Calculated properties

When intermetallic HfSc3Ta4Ga4 (space group I4mm, No. 107) (-4.5% uniaxial strain along [100]) is calculated with r2SCAN+D3(BJ)-ATM (remark: doubtful), the energy relative to the unstrained cell is 35.02 meV/atom.
When MgCd3Te4 (magnesium cadmium telluride) (space group P3m1, No. 156) (-1% uniaxial strain along [1-100]) is calculated with r2SCAN meta-GGA, the energy relative to the unstrained cell is 0.413 meV/atom and the uniaxial stress, positive in tension is -0.376 GPa.
When Li3Tl2Br5 (lithium thallium bromide) (space group C2/m, No. 12) (-0.5% biaxial strain in the (001) plane) is calculated with DFT (PBEsol), the energy relative to the unstrained cell is 0.162 meV/atom and the mean in-plane stress, positive in tension is -0.197 GPa.
We ran r2SCAN+D3(BJ)-ATM on MoSiGe (space group P3_212, No. 153) (-0.75% biaxial strain in the (0001) plane) and found that its energy relative to the unstrained cell is 1.961 meV/atom and its mean in-plane stress, positive in tension is -3.037 GPa.
We ran SOGGA on Zn4MgS4Se (space group R3m, No. 160) (+3% biaxial strain in the (0001) plane, other dimensions held) and found that its energy relative to the unstrained cell is 17.40 meV/atom and its mean in-plane stress, positive in tension is 4.467 GPa.
When Cu2AgSbTe4 (space group I-42m, No. 121) (-0.75% biaxial strain in the (110) plane) is calculated with HSE06 hybrid DFT, the energy relative to the unstrained cell is 0.886 meV/atom and the mean in-plane stress, positive in tension is -0.638 GPa.
We ran SevenNet-0+D3(BJ) (machine-learned potential) on Sr4SbTe2Cl (space group I4/mmm, No. 139) (+2.4% biaxial strain in the (100) plane, other dimensions held) and found that its energy relative to the unstrained cell is 9.820 meV/atom and its mean in-plane stress, positive in tension is 1.802 GPa.
We ran WC on wurtzite BeO (space group P63mc) (-0.75% uniaxial strain along [0001]) and found that its energy relative to the unstrained cell is 0.602 meV/atom and its uniaxial stress, positive in tension is -3.330 GPa.
When chalcopyrite CuBSe2 (+3% uniaxial strain along [110]) is calculated with r2SCAN meta-GGA, the energy relative to the unstrained cell is 6.251 meV/atom and the uniaxial stress, positive in tension is 3.832 GPa.
We ran r2SCAN meta-GGA on MoW3O12 (space group Pm) (+1.6% biaxial strain in the (001) plane) and found that its energy relative to the unstrained cell is 6.341 meV/atom and its mean in-plane stress, positive in tension is 4.455 GPa.
We ran DFT (PBEsol) on Th3P4-type Zr3N4 (+1% biaxial strain in the (110) plane, other dimensions held) and found that its energy relative to the unstrained cell is 3.710 meV/atom and its mean in-plane stress, positive in tension is 5.307 GPa.
We ran TM on Ga2AlP3 (space group I-4m2) (+1.5% biaxial strain in the (001) plane) and found that its energy relative to the unstrained cell is 3.330 meV/atom and its mean in-plane stress, positive in tension is 1.955 GPa.
When wurtzite ZnTe (space group P6_3mc, No. 186) (+2.25% shear strain between [1-100] and [11-20]) is calculated with bond-order (force field), the energy relative to the unstrained cell is 0.909 meV/atom and the shear stress is 0.474 GPa.
We ran DFT (PBEsol) on Ruddlesden-Popper Ba2SnO4 (space group I4/mmm) (+3% shear strain between [001] and [100]) and found that its energy relative to the unstrained cell is 1.946 meV/atom and its shear stress is 1.283 GPa.
When TaRuAs (tantalum ruthenium arsenide) (space group F-43m, No. 216) (+3% biaxial strain in the (111) plane) is calculated with SCAN, the energy relative to the unstrained cell is 33.73 meV/atom and the mean in-plane stress, positive in tension is 10.04 GPa.
We ran DFT (PBEsol) on Tl2HSeBr (space group P2_1/m, No. 11) (+2.4% biaxial strain in the (001) plane, other dimensions held) and found that its energy relative to the unstrained cell is 3.298 meV/atom and its mean in-plane stress, positive in tension is 0.768 GPa.
When WMo2Se2Te4 (space group P-6m2) (-3% biaxial strain in the (0001) plane) is calculated with DFT-LDA, the energy relative to the unstrained cell is 26.59 meV/atom and the mean in-plane stress, positive in tension is -6.345 GPa.
We ran DFT-LDA on Mg3Zn2O5 (space group I4/mmm) (+3.6% shear strain between [001] and [100]) and found that its energy relative to the unstrained cell is 4.683 meV/atom and its shear stress is 4.519 GPa.
We ran DFT-LDA on MgCdSnS3 (magnesium cadmium tin sulfide) (space group P3m1, No. 156) (+1% biaxial strain in the (11-20) plane) and found that its energy relative to the unstrained cell is 1.540 meV/atom and its mean in-plane stress, positive in tension is 1.300 GPa.
We ran PET-OMAD-S (machine-learned potential) on intermetallic Ti2TaNbCu8 (space group C2/m, No. 12) (+2% biaxial strain in the (010) plane) and found that its energy relative to the unstrained cell is 10.53 meV/atom and its mean in-plane stress, positive in tension is 6.257 GPa.
When YTlSe2 (yttrium thallium selenide) (space group P6_3/mmc, No. 194) (-2% biaxial strain in the (0001) plane) is calculated with PET-OMat-S (machine-learned potential), the energy relative to the unstrained cell is 5.585 meV/atom and the mean in-plane stress, positive in tension is -1.558 GPa.
We ran MEAM (force field) on body-centered cubic Li (+2.4% uniaxial strain along [001]) and found that its energy relative to the unstrained cell is 0.657 meV/atom and its uniaxial stress, positive in tension is 0.098 GPa.
We ran MACE-MPA-0+D3(BJ) (machine-learned potential) on Ga4In3P6As (space group R3m, No. 160) (+3% biaxial strain in the (0001) plane) and found that its energy relative to the unstrained cell is 18.05 meV/atom and its mean in-plane stress, positive in tension is 4.017 GPa.
When CdMgSSe (space group P3m1, No. 156) (+3% biaxial strain in the (0001) plane) is calculated with PET-MAD-S 1.6+D3(BJ) (machine-learned potential), the energy relative to the unstrained cell is 11.64 meV/atom and the mean in-plane stress, positive in tension is 2.397 GPa.